DFT results

Si in Ge(001) under I at Δμ = −0.39 eV by VASP (PBE) => surface energy 0.713 J/m², mean surface stress -0.568 N/m, distance to a phase boundary 0.035 eV, segregation energy -0.103 eV
MgGeTeO6 (P-31c) by r2SCAN+rVV10 => volume 11 Å³/atom
Ge:Ga ([Ga] = 10^20.15 cm⁻³) grown at 900 °C by VASP (PBEsol) => log10 of the holes per cm³ 20.15, log10 of the solubility per cm³ 20.96
Yb4BaSi5 (Cmcm) by r2SCAN+rVV10 => density 6.93 g/cm³, energy above competing phases 29 meV/atom, cohesive energy 4.22 eV/atom, states at Fermi level 0.84 per eV per atom
1 µm thick In2AsP layer with a doping concentration of 3 × 10¹⁶ cm⁻³ by VASP (mBJ) => breakdown voltage 34.0 V, log10 of the tunnelling current at breakdown -3.63 A/cm², electrons' ionisation threshold 3.02 eV, electrons' drift velocity at breakdown 0.462 10⁷ cm/s, field at which holes ionise 10⁴ times per cm 0.359 MV/cm
Rh3Ca (R-3m) by DFT (r2SCAN) => net moment 0.0 μB/atom
Mg2AlTeI5 (Cm), (010) surface by r2SCAN+rVV10 => ionization energy 6.2 eV
HgCs2F4 (I4/mmm) by hybrid DFT (HSE06) => theoretical least direct gap 5.29 eV
MgV2O6 (C2/m) by PBE0 => energy of formation -2.6 eV/atom; vs observed: formation enthalpy = -526.19 kcal/mol (298 K)
WBaS4 (I-4), (100) surface by r2SCAN+rVV10 => semilocal ionisation energy 6.39 eV, semilocal electron affinity 4.48 eV
Sn2Cu2Th (P4/nmm) by DFT (r2SCAN) => energy of formation -0.4 eV/atom
IrOs (Pmma), (011) surface by DFT (r2SCAN) => work function 5.3 eV